MgCdSn2As4 (I-4), O on As's site by HSE06 hybrid DFT => E(1+/1−) - E_VBM 0.72 eV, E_CBM - E(1+/1−) 0.12 eV
IrNiWV (Pmmm, No. 47) by r2SCAN meta-GGA => zz component of the W electric-field-gradient tensor in its principal axis system -5.89 ×10²¹ V/m², EFG asymmetry (W) 0.78
Rh₅CoTa₆ (Immm, No. 71) by r2SCAN meta-GGA => Curie temperature 117 K, T_MFA 173 K, Weiss constant θ 173 K, spin-wave bandwidth 132 meV
AgHgI3 (C2/m) by r2SCAN+rVV10 => zz component of the Hg electric-field-gradient tensor in its principal axis system -4.11 ×10²¹ V/m², EFG asymmetry (Hg) 0.26, magnitude of e²qQ/h at the Hg site 38.4 MHz, highest Hg NQR frequency 19.4 MHz
In₅S₈ (F4̄3m, No. 216) by r2SCAN meta-GGA => shear modulus of elasticity 13.0 GPa, modulus of elasticity in tension 36.1 GPa, universal anisotropy index (5G_V/G_R + K_V/K_R − 6) 0.25
Ir₂RhFe (C2/m, No. 12) by r2SCAN + SOC => m_L(Fe) with the spin axis along [−0.48 0 1] 0.108 μB, m_L(Rh) with the spin axis along [−0.48 0 1] -0.008 μB, m_L(Ir) with the spin axis along [−0.48 0 1] 0.002 μB, m_L(Fe) with the spin axis along [0.56 0 1] 0.072 μB, m_L(Rh) with the spin axis along [0.56 0 1] 0.011 μB, m_L(Ir) with the spin axis along [0.56 0 1] -0.003 μB
GaFe₂BiO₆ (C2/c, No. 15) by r2SCAN + SOC => MCA constant 1.05 MJ/m³, magneto-crystalline anisotropy energy E_MCA 0.45 meV per magnetic atom
pyrite-type RuS₂ (Pa3̄, No. 205), geometry: r2SCAN by G₀W₀@r2SCAN => theoretical E_g (direct) 1.45 eV [measured: smallest direct gap = 1.85 eV]
Sr2Al (I4/mmm) by r2SCAN meta-GGA => PDOS(E_F) of strontium 4d orbitals per eV per atom of Sr 0.33, PDOS(E_F) of aluminum 3p orbitals per eV per atom of Al 0.43
AuMg₄Ba₂Ge₃ (P4̄m2, No. 115), gold-197 Mössbauer spectra by r2SCAN meta-GGA => quadrupole splitting (QS) at the Au site 3.65 mm/s, zz component of the Au electric-field-gradient tensor in its principal axis system 34.4 ×10²¹ V/m², EFG asymmetry (Au) 0.00
monoclinic ZrO2 (P21/c), interstitial O, in the growth that favours it most by r2SCAN with HSE06 band edges => E_f(q = +2, E_F = E_VBM) 0.70 eV, E_f(q = 0, E_F = E_VBM) 2.56 eV
Ga₂Pt₉Mn (P4/mmm, No. 123) by r2SCAN + SOC => orbital magnetic moment of manganese with spins along c 0.024 μB, Mn orbital moment for magnetization along the a axis 0.031 μB
Cu₃AsO₄ (P4̄3m, No. 215) by GW (G₀W₀@HSE06) => theoretical bandgap 1.14 eV
rhombohedral AlLaO₃ (R3̄c, No. 167), N_O–V_O complex by PBE0 => E(3+/2+) - E_VBM 1.61 eV, E(2+/1+) - E_VBM 2.14 eV, E(1+/0) - E_VBM 4.13 eV, E(0/1−) - E_VBM 4.49 eV
ordered ZnSe₀.₈S₀.₂ (P3m1, No. 156), conduction-band electrons by HSE06 + SOC => Seebeck coefficient (1e+18 cm⁻³ doping, 900 K) -394 uV/K, Seebeck coefficient (1e+19 cm⁻³ doping, 900 K) -204 uV/K, Seebeck coefficient (1e+20 cm⁻³ doping, 900 K) -74 uV/K
Au₄Mg₄Ba (P4₂/nmc, No. 137) by r2SCAN meta-GGA => zz component of the Au electric-field-gradient tensor in its principal axis system -18.4 ×10²¹ V/m², EFG asymmetry (Au) 0.67, magnitude of e²qQ/h at the Au site 244 MHz, highest Au NQR frequency 131 MHz
Mo₂MgO₇ (P2₁/c, No. 14), for T = 300 K by r2SCAN meta-GGA => percentage contribution of four-phonon processes to the scattering of heat-carrying phonons 10, off-diagonal contribution to lattice thermal conductivity in percent 31
Mn₃Mo₄ (P6/mmm, No. 191) by r2SCAN meta-GGA => Weiss constant θ -1190 K
IrScF₆ (R3̄, No. 148) by r2SCAN meta-GGA => zz component of the Ir electric-field-gradient tensor in its principal axis system 0.72 ×10²¹ V/m², EFG asymmetry (Ir) 0.00
single-layer lead iodide in contact with gold(111) by r2SCAN+rVV10 with HSE06 band edges (remark: this method failed a lab check: a barrier's change between two contacts, against spectra) => Schottky barrier to the conduction band 0.144 eV
VCsSeS₂ (P1̄, No. 2) by r2SCAN+rVV10 shifted to the HSE06 gap => 589 nm refractive index for polarization 35° off the c-axis 2.62, refractive index at 589 nm in a direction 12° from the b axis 3.18, index of refraction at 21° to the a-axis for a wavelength of 589 nm 3.90
Ga₃AsTeSe₂ (Cm, No. 8) by r2SCAN+rVV10 => u_rms(Te) along a at 298 K 0.100 Å, u_rms(Te) along b at 298 K 0.101 Å, root-mean-square displacement of tellurium along the c axis at 298 K 0.108 Å, u_rms(Se) along a at 298 K 0.105 Å, u_rms(Se) along b at 298 K 0.130 Å, root-mean-square displacement of selenium along the c axis at 298 K 0.099 Å
I4/mmm ZrAl3(101) on Ia-3d Y3Al5O12(110) by r2SCAN+rVV10 (remark: this method failed a lab check: work of separation) => work of separation 2.13 J/m2
Os₂OCl₈ (C2/m, No. 12), osmium-189 Mössbauer spectra by r2SCAN+rVV10 => osmium nuclear quadrupole coupling e²Qq 12.35 mm/s, zz component of the Os electric-field-gradient tensor in its principal axis system 17.3 ×10²¹ V/m², EFG asymmetry (Os) 0.88
AuCuCa (P6̄m2, No. 187) by r2SCAN meta-GGA => T_lum (film thickness 10 nm) 42 %
Ni9Zn2Al (P4/mmm) by r2SCAN + SOC => MCA constant -0.015 MJ/m³, magneto-crystalline anisotropy energy E_MCA -0.0013 meV per magnetic atom
IrAg₂Cl₂F₄ (P1̄, No. 2) by r2SCAN meta-GGA => magnitude of the spin contribution to the iridium magnetic moment in the presence of SOC 0.34 μB
Au₉Ca₃Si₂ (Pnnm, No. 58) by r2SCAN meta-GGA => EFG asymmetry (Si) 0.17
K₂CsSb (Fm3̄m, No. 225), Hᵢ by DD-RSH-CAM => E(1+/1−) - E_VBM 1.48 eV, E_CBM - E(1+/1−) 0.65 eV
Y2Fe2Si2C (C2/m) by r2SCAN + SOC => m_L(Y) with the spin axis along [1 0.20 0.51] 0.000 μB, m_L(Fe) with the spin axis along [1 0.20 0.51] 0.047 μB, m_L(Y) with the spin axis along [0.01 1 0.16] -0.003 μB, m_L(Fe) with the spin axis along [0.01 1 0.16] 0.028 μB
ZrCuNaS₃ (Cmcm, No. 63), Mg_Na, at the allowed chemical potentials that minimize its formation energy by r2SCAN with HSE06 band edges (remark: further charges may be stable) => ΔH_f (E_F = E_VBM + E_g/2) 0.70 eV
AuRh₃La₂As₄ (P4̄m2, No. 115) by r2SCAN meta-GGA => magnitude of e²qQ/h at the Au site 38.5 MHz, highest Au NQR frequency 19.3 MHz